{"compound": "tetragonal Ba3Ti2O7", "space_group": "I4/mmm", "method": "DFT-HSE06", "calculated energy gap [eV]": 3.42}
{"compound": "cubic AlNbO4", "space_group": "F-43m", "system": "at 8 GPa", "method": "DFT (LDA)", "calculated energy gap [eV]": 5.05}
{"compound": "tetragonal Cu2ScGaSe4", "space_group": "I-42m", "method": "DFT-HSE06", "calculated energy gap [eV]": 1.89}
{"compound": "AgCdBi", "space_group": "C2/m", "system": "on the lattice of AgZnBi", "method": "N12", "remark": "doubtful", "calculated energy gap [eV]": 0.00}
{"compound": "monoclinic Hf2TiSe6", "space_group": "C2/m", "method": "HSE06+D3(BJ)", "calculated energy gap [eV]": 0.36}
{"compound": "orthorhombic ordered PbGe0.5Si3.5", "space_group": "Imm2", "method": "DFT-HSE06", "remark": "doubtful", "calculated energy gap [eV]": 0.25}
{"compound": "rhombohedral AlBAsSb", "space_group": "R3m", "method": "DFT-HSE06", "calculated energy gap [eV]": 0.00}
{"compound": "monoclinic PtPdSe4", "space_group": "C2/m", "system": "+1.5% biaxial strain in the (100) plane", "method": "HISS", "calculated energy gap [eV]": 0.00}